Calculated properties

| Formula | Space group | Functional | Result |
|---|---|---|---|
| K3Ti2NbO8 | P-3m1 | r²SCAN | electron occupation of the 3p subshell per potassium atom 6.0; centroid of the occupied K 3p PDOS (E_VBM = 0) -11.58 eV; electron occupation of the 3d subshell per titanium atom 2.1; centroid of the occupied Ti 3d PDOS (E_VBM = 0) -2.25 eV; electron occupation of the 4d subshell per niobium atom 2.5; centroid of the occupied Nb 4d PDOS (E_VBM = 0) -3.77 eV |
| monoclinic C₇H₆N₂S₂ | P2₁/c | r²SCAN+rVV10 | electron occupation of the 2p subshell per carbon atom 2.7; centroid of the occupied C 2p PDOS (E_VBM = 0) -5.22 eV; electron occupation of the 1s subshell per hydrogen atom 0.6; centroid of the occupied H 1s PDOS (E_VBM = 0) -6.46 eV; electron occupation of the 2p subshell per nitrogen atom 3.5; centroid of the occupied N 2p PDOS (E_VBM = 0) -6.10 eV |
| CaAg3 | Pmmn | r²SCAN | electron occupation of the 4d subshell per silver atom 9.9; normalized first moment of the occupied Ag 4d projected density of states about EF -4.93 eV |
| trigonal Zn₈Ag₃Mg | P3m1 | r²SCAN | electron occupation of the 4d subshell per silver atom 9.9; normalized first moment of the occupied Ag 4d projected density of states about EF -5.21 eV; electron occupation of the 3d subshell per zinc atom 10; normalized first moment of the occupied Zn 3d projected density of states about EF -8.09 eV |
| hexagonal InCdMg₆ | P6̄m2 | r²SCAN | electron occupation of the 4d subshell per cadmium atom 10; normalized first moment of the occupied Cd 4d projected density of states about EF -9.27 eV; electron occupation of the 5s subshell per indium atom 1.7; normalized first moment of the occupied In 5s projected density of states about EF -5.85 eV; electron occupation of the 5p subshell per indium atom 3.8; normalized first moment of the occupied In 5p projected density of states about EF -2.81 eV |
| orthorhombic GaAu₂RhBa₈ | Cmmm | r²SCAN | electron occupation of the 5p subshell per barium atom 6.0; normalized first moment of the occupied Ba 5p projected density of states about EF -14.41 eV; electron occupation of the 4d subshell per rhodium atom 9.1; normalized first moment of the occupied Rh 4d projected density of states about EF -1.89 eV; electron occupation of the 5d subshell per gold atom 9.9; normalized first moment of the occupied Au 5d projected density of states about EF -4.86 eV |
| FeAlAm3S7 | P63 | r²SCAN | electron occupation of the 3d subshell per iron atom 6.2; normalized first moment of the occupied Fe 3d projected density of states about EF -4.27 eV; electron occupation of the 3p subshell per aluminum atom 1.6; electron occupation of the 6d subshell per americium atom 1.9; electron occupation of the 5f subshell per americium atom 6.4; normalized first moment of the occupied Am 5f projected density of states about EF -0.77 eV |
| monoclinic C₂H₈AuBrN₄S₂ | C2/c | r²SCAN+rVV10 | electron occupation of the 1s subshell per hydrogen atom 0.5; centroid of the occupied H 1s PDOS (E_VBM = 0) -8.73 eV; electron occupation of the 3p subshell per sulfur atom 4.3; centroid of the occupied S 3p PDOS (E_VBM = 0) -2.83 eV; electron occupation of the 4p subshell per bromine atom 5.7; centroid of the occupied Br 4p PDOS (E_VBM = 0) -1.55 eV |